First-principles data

Calculations on the reaction H2O* + Br* → HBr* + OH* on Mo(110) with RPBE//rev-vdW-DF2 (remark: not checked against measurements) yield a surface reaction energy ΔE, each adsorbate in its own cell of 1.31 eV. Calculations on the elementary step NH₃* + F* → NH₂* + HF* on Co/Si-terminated CoSi(100) with rev-vdW-DF2 (remark: not checked against measurements) yield a surface reaction energy ΔE, each adsorbate in its own cell of 1.15 eV.